Simulation summary

| formula | system | theory | remark | E_HOMO (slab, before reaction, vs. vacuum) [eV] | E_LUMO (slab, before reaction, vs. vacuum) [eV] |
|---|---|---|---|---|---|
| dehydroxylated α-quartz SiO₂(0001) with siloxane bridges | etch step (*O)3SiF + HCl(g) → (*O)2SiClF + *OH (HCl breaking the Si-O back bond; once the site has reacted with 1 HF), 1.44 nm² surface cell | r2SCAN+rVV10 | one edge is a state of the slab's back | -8.63 | -2.39 |